compound & symmetry & functional & result \\
\hline
ZnSnN2 & Pmc21 & r2SCAN & volume 13.5 Å³ per atom \\
AgGaAl2Sb2Te2 & #115 & r²SCAN+rVV10 & volume 29.6 Å³ per atom \\
KReN2 & #194 & HSE06 & calculated band-gap energy 0.30 eV \\
TiSi2N4 & #194 & HSE06 & formation energy per atom -1.15 eV per atom \\